{"formula": "BaSr2CaSb2O", "sg": "I4mm", "xc": "MACE-MPA-0 (machine-learned potential)", "formation energy per atom [eV/atom]": -1.59}
{"formula": "KNaBeGeF6", "sg": "R3", "xc": "r²SCAN", "remark": "doubtful", "directional harmonic mean hole mass ⟨1/m_h*⟩⁻¹ [m₀]": 7.437}